Calculated properties

Q: What does HSE06 hybrid DFT give for Ga<sub>2</sub>Fr<sub>2</sub>P<sub>2</sub>O (space group C2/m, #12) (in the Fr<sub>2</sub>Ga<sub>2</sub>As<sub>2</sub>O lattice) (remark: without LO-TO splitting)?
A: The top zone-centre optical mode is 602 1/cm.

Task: estimate the r2SCAN meta-GGA result for ZnCdMg<sub>2</sub>Se<sub>4</sub> (space group Cm, #8) (remark: without LO-TO splitting).
Answer: top zone-centre optical mode 299 1/cm

Task: estimate the MACE-MPA-0 (machine-learned potential) result for Sc6InBi2S3 (space group C2/m) (remark: without LO-TO splitting).
Answer: top zone-centre optical mode 327 1/cm

Task: estimate the r2SCAN meta-GGA result for RbGeSbBr<sub>6</sub> (space group P312, #149) (uniaxial strain ε = +1% along [0001]) (remark: without LO-TO splitting).
Answer: top zone-centre optical mode 187 1/cm

Q: What does r²SCAN+D3(BJ) give for VCu<sub>2</sub>TeS<sub>3</sub> (space group Cm, #8) ((001) in-plane biaxial strain of -0.75%) (remark: without LO-TO splitting)?
A: The top zone-centre optical mode is 477 1/cm.

Task: estimate the PET-MAD-S 1.6 (machine-learned potential) result for AlIn<sub>5</sub>As<sub>6</sub> (space group P3m1, #156) (remark: without LO-TO splitting).
Answer: top zone-centre optical mode 363 1/cm

Q: What does SevenNet-l3i5 (machine-learned potential) give for CsLiGeF6 (space group P312) (+3% biaxial strain in the (0001) plane) (remark: without LO-TO splitting)?
A: The top zone-centre optical mode is 556 1/cm.

Task: estimate the DFT (PBEsol) result for Rb4IrO4 (space group C2/m) (remark: without LO-TO splitting).
Answer: top zone-centre optical mode 695 1/cm

Task: estimate the r²SCAN+rVV10 result for Sn2OBr2 (space group C2/m) (remark: without LO-TO splitting).
Answer: top zone-centre optical mode 612 1/cm

Q: What does DFT (PBEsol) give for Nb2Ni (space group P63/mmc) (remark: without LO-TO splitting)?
A: The top zone-centre optical mode is 211 1/cm.

Task: estimate the HSE06 hybrid DFT result for Y3PdAg2 (space group P4/mmm) (at 1.5 GPa) (remark: without LO-TO splitting).
Answer: top zone-centre optical mode 160 1/cm

Q: What does r2SCAN meta-GGA give for gallium niobate (space group Cmcm, #63) (remark: without LO-TO splitting)?
A: The top zone-centre optical mode is 916 1/cm.

Task: estimate the r2SCAN meta-GGA result for Zn4AsPN6 (space group Cm) (+2% biaxial strain in the (010) plane, other dimensions held) (remark: without LO-TO splitting).
Answer: top zone-centre optical mode 913 1/cm

Task: estimate the DFT (PBEsol) result for B1 niobium carbide (uniaxial strain ε = +2.25% along [111]) (remark: without LO-TO splitting).
Answer: top zone-centre optical mode 530 1/cm
Experimentally, unstrained NbC (Fm-3m) has a zone-centre TO phonon of 17 THz (zone-centre optical mode, TO and LO not distinguished).

Task: estimate the HSE06+D3(BJ) result for PtSnHfSe<sub>6</sub> (space group R3, #146) (remark: without LO-TO splitting).
Answer: top zone-centre optical mode 242 1/cm

Task: estimate the N12 result for Sr2ScNbO6 (space group Fm-3m) (remark: without LO-TO splitting).
Answer: top zone-centre optical mode 856 1/cm

Task: estimate the HSE06 hybrid DFT result for RuAsTe (space group P2<sub>1</sub>/c, #14) (+5.4% shear, axes [100] and [010]) (remark: without LO-TO splitting).
Answer: top zone-centre optical mode 323 1/cm

Task: estimate the r2SCAN meta-GGA result for zinc silicon arsenide (space group R3m, #160) (remark: without LO-TO splitting).
Answer: top zone-centre optical mode 441 1/cm

Q: What does r2SCAN meta-GGA give for V<sub>4</sub>NbZr (space group F-43m, #216) (uniaxial ε_[111] = +1%, ε<sub>⊥</sub> = 0) (remark: without LO-TO splitting)?
A: The top zone-centre optical mode is 278 1/cm.

Q: What does DFT (PBEsol) give for AuBa<sub>2</sub>O<sub>2</sub>Cl (space group R-3m, #166) ((11-20) in-plane biaxial strain of +1%) (remark: without LO-TO splitting)?
A: The top zone-centre optical mode is 587 1/cm.

Task: estimate the DFT-LDA result for BC8 silicon (at 4 GPa) (remark: without LO-TO splitting).
Answer: top zone-centre optical mode 498 1/cm
Experimentally, Si (diamond, Fd-3m) at ambient pressure has a highest zone-centre phonon of 15.56 THz (Raman spectroscopy).

Task: estimate the r²SCAN+D3(BJ) result for ordered HfS<sub>1.75</sub>Te<sub>0.25</sub> (space group Pm, #6) (remark: without LO-TO splitting).
Answer: top zone-centre optical mode 335 1/cm

Q: What does HSE06 hybrid DFT give for Zr6PtSb2 (space group P-62m) (+3.6% biaxial strain in the (11-20) plane) (remark: without LO-TO splitting)?
A: The top zone-centre optical mode is 219 1/cm.

Q: What does PET-OMat-S+D3(BJ) (machine-learned potential) give for GaIn<sub>3</sub>Se<sub>2</sub>S<sub>2</sub> (space group R3m, #160) (uniaxial strain ε = +1.5% along [11-20]) (remark: without LO-TO splitting)?
A: The top zone-centre optical mode is 282 1/cm.

Task: estimate the PET-OMat-S (machine-learned potential) result for Zn<sub>2</sub>Cu<sub>2</sub>Ca (space group I4/mmm, #139) (remark: without LO-TO splitting).
Answer: top zone-centre optical mode 206 1/cm

Q: What does r2SCAN meta-GGA give for dititanium nitride (space group P-3m1, #164) (+3.6% shear, axes [11-20] and [1-100]) (remark: without LO-TO splitting)?
A: The top zone-centre optical mode is 605 1/cm.

Q: What does HSE06 hybrid DFT give for SnIn<sub>2</sub>GeSe<sub>4</sub> (space group P2/m, #10) (remark: without LO-TO splitting)?
A: The top zone-centre optical mode is 152 1/cm.

Task: estimate the DFT (PBEsol) result for AuAsO2 (space group P21/m) (-1.6% biaxial strain in the (001) plane) (remark: without LO-TO splitting).
Answer: top zone-centre optical mode 641 1/cm

Task: estimate the rVV10 result for Ti<sub>3</sub>S<sub>2</sub>Se<sub>4</sub> (space group P3m1, #156) (remark: without LO-TO splitting).
Answer: top zone-centre optical mode 339 1/cm

Q: What does HSE06 hybrid DFT give for CrCdAlF6 (space group P312) (on the lattice of CrCdInF6) (remark: without LO-TO splitting)?
A: The top zone-centre optical mode is 499 1/cm.

Q: What does PET-MAD-S 1.6+D3(BJ) (machine-learned potential) give for ScGe<sub>2</sub>TaO<sub>6</sub> (space group Amm2, #38) (remark: without LO-TO splitting)?
A: The top zone-centre optical mode is 746 1/cm.

Task: estimate the rev-vdW-DF2 result for hafnium ditelluride (space group P6<sub>3</sub>mc, #186) (remark: without LO-TO splitting).
Answer: top zone-centre optical mode 181 1/cm